Calculated properties

Within B2GP-PLYP-D3(BJ)//ωB97X-D3(BJ), gaseous Ni(NMe2)⁺ (triplet, cation of: (dimethylamido)nickel) (remark: the singlet is spin-contaminated, so the true gap is probably about twice this) is found to have an electronic energy of the singlet relative to the triplet of 0.08 eV.

gaseous TaMeCl2 (name: dichloro(methyl)tantalum) was studied in r²SCAN-D4//ωB97X-D3(BJ) (remark: the singlet is spin-contaminated, so the true gap may differ much; a ground state's spin is unsure), where its electronic energy of the singlet relative to the triplet equals 0.01 eV.

Within ωB97M-V//ωB97X-D3(BJ), gaseous MoO2 (name: molybdenum dioxide) (remark: the singlet is spin-contaminated, so the true gap is probably about twice this) is found to have an electronic energy of the singlet relative to the triplet of 0.24 eV.

Within ωB97M-V//ωB97X-D3(BJ), gaseous WF2Cl2 (name: dichlorodifluorotungsten) is found to have an electronic energy of the singlet relative to the triplet of 0.15 eV.